DFT results

| Compound | Theory | Remark | Result |
|---|---|---|---|
| amorphous Si oxynitride with 29% N | r2SCAN meta-GGA | a learned potential made the glass | static dielectric constant ε0 4.92 |
| Se₁₃Si₁₈Te₆₉ glass | r2SCAN with HSE06's shift | a learned potential made the glass; this method failed a lab check: Tauc gap, between like materials | computed E_Tauc 0.814 eV |
| Si₀.₅₈N₀.₄₂ glass (density 2.717 g/cm³) | r2SCAN meta-GGA | a learned potential made the glass | static dielectric constant ε0 11.1 |
| Ge₂₅Sb₃₈Te₃₇ glass | r2SCAN+rVV10 | a learned potential made the glass | dens. 5.796 g/cm3; Young's modulus 28.9 GPa; average coordination number Z 3.00; bond length averaged over all bonds 2.773 Å; ΔEf 0.0738 eV/atom |
| Ge₂₄Se₃₀.₄Te₄₅.₆ glass | r2SCAN+D3 | a learned potential made the glass | formation energy E_f -0.0356 eV/atom |
| S₄₃Se₂₆Si₃₁ glass | r2SCAN+rVV10 | a learned potential made the glass | dens. 2.437 g/cm3; Young's modulus 13.7 GPa; average coordination number Z 2.62; bond length averaged over all bonds 2.193 Å; ΔEf -0.503 eV/atom |
| B₁₈Co₅₃Fe₂₄Si₅ glass | r2SCAN meta-GGA | a learned potential made the glass | dens. 7.841 g/cm3; average coordination number Z 12.2; bond length averaged over all bonds 2.436 Å; ΔEf -0.0172 eV/atom |
| amorphous Ge33Ga15As5S47 | a learned potential | - | dens. 3.677 g/cm3; atomic density 41.59 atoms/nm³; MCN 3.125 |
| SiLaZrOxNy glass (Si:La:Zr = 50:35:15, O:N = 92:8) | r2SCAN+rVV10 | a learned potential made the glass | dens. 4.506 g/cm3; Young's modulus 85.1 GPa; average cation coordination number 5.51; bond length averaged over all bonds 2.147 Å; ΔEf -3.21 eV/atom |
| Ta₀.₅Nb₀.₃₅La₀.₁₅O₂.₃₅ glass | r2SCAN with HSE06's shift | a learned potential made the glass | computed E_Tauc 4.47 eV; refractive index at 633 nm 2.085 |
| amorphous Ge20Sb10Te40Se30 | r2SCAN with HSE06's shift | a learned potential made the glass; this method failed a lab check: Tauc gap, between like materials | computed E_Tauc 0.951 eV |
| La₀.₄Hf₀.₃₈Ta₀.₂₂O₁.₉₁ glass | r2SCAN+rVV10 | a learned potential made the glass | dens. 7.954 g/cm3; Young's modulus 106 GPa; average cation coordination number 6.68; bond length averaged over all bonds 2.261 Å; ΔEf -3.63 eV/atom |
| amorphous Si67B19Al14 oxynitride with 60% N | r2SCAN meta-GGA | a learned potential made the glass | static dielectric constant ε0 6.46 |
| amorphous Fe60Mo15Co14B11 | r2SCAN meta-GGA | a learned potential made the glass | dens. 8.148 g/cm3; average coordination number Z 12.5; bond length averaged over all bonds 2.564 Å; ΔEf 0.141 eV/atom |
| As₁₅Ge₂₄S₃₂Te₂₉ glass | r2SCAN with HSE06's shift | a learned potential made the glass | refractive index at 1550 nm 3.053 |
| LaSiOxNy glass (La:Si = 50:50, O:N = 84:16) | HSE06 hybrid DFT | a learned potential made the glass | computed bandgap with tail states 4.68 eV |
| amorphous La50Pb50 oxide | r2SCAN meta-GGA | a learned potential made the glass | static dielectric constant ε0 20.2 |
| Ge₇Sb₃₅Se₅₈ glass | r2SCAN with HSE06's shift | a learned potential made the glass; this method failed a lab check: Tauc gap, between like materials | computed E_Tauc 1.34 eV |
| amorphous Ge20P10Se52Te18 | r2SCAN with HSE06's shift | a learned potential made the glass; this method failed a lab check: Tauc gap, between like materials | computed E_Tauc 1.23 eV |
| Ge₁₃Sb₂₅Se₂₀Te₄₂ glass | r2SCAN meta-GGA | a learned potential made the glass | static dielectric constant ε0 32.2 |
| S₃₈Sb₄₀Te₂₂ glass | r2SCAN meta-GGA | a learned potential made the glass | static dielectric constant ε0 34.5 |
| C₀.₈B₀.₂ glass (density 3.020 g/cm³) | r2SCAN+rVV10 | a learned potential made the glass | Young's modulus 613 GPa; average coordination number Z 3.87; bond length averaged over all bonds 1.558 Å; ΔEf 0.545 eV/atom; P 13 GPa |
| As₅₄Te₄₆ glass | a learned potential | - | dens. 5.284 g/cm3; atomic density 32.09 atoms/nm³; MCN 2.663 |
| amorphous Zn0.55Ge0.3In0.15O1.38 | r2SCAN meta-GGA | a learned potential made the glass | static dielectric constant ε0 10.7 |
| As₁₃Se₅₆Te₃₁ glass | r2SCAN+rVV10 | a learned potential made the glass | dens. 4.833 g/cm3; Young's modulus 14.9 GPa; average coordination number Z 2.20; bond length averaged over all bonds 2.528 Å; ΔEf 0.0604 eV/atom |
| As₂₃Se₅₇Te₂₀ glass | r2SCAN with HSE06's shift | a learned potential made the glass; this method failed a lab check: Tauc gap, between like materials | computed E_Tauc 1.19 eV |
| Ti₀.₅₅Hf₀.₂₇Al₀.₁₈O₁.₉₁ glass | r2SCAN with HSE06's shift | a learned potential made the glass | computed E_Tauc 4.24 eV; refractive index at 633 nm 2.210 |
| amorphous Si68Al19Zr13 oxynitride with 40% N | r2SCAN meta-GGA | a learned potential made the glass | static dielectric constant ε0 8.95 |
| Ge₁₀S₅Sb₅₇Se₂₈ glass | r2SCAN+rVV10 | a learned potential made the glass | dens. 5.501 g/cm3; Young's modulus 26.4 GPa; average coordination number Z 2.86; bond length averaged over all bonds 2.718 Å; ΔEf -0.0259 eV/atom |
| Al₀.₅₄Mg₀.₃₆Si₀.₁O₁.₃₇ glass | r2SCAN meta-GGA | a learned potential made the glass | formation energy E_f -3.013 eV/atom |
| Ge₂₅Se₄₅Te₃₀ glass | r2SCAN meta-GGA | a learned potential made the glass | static dielectric constant ε0 11.9 |
| Ti₀.₅₄Bi₀.₄₆O₁.₇₇ glass | r2SCAN+rVV10 | a learned potential made the glass | dens. 6.445 g/cm3; Young's modulus 78.4 GPa; average cation coordination number 5.59; bond length averaged over all bonds 2.127 Å; ΔEf -2.50 eV/atom |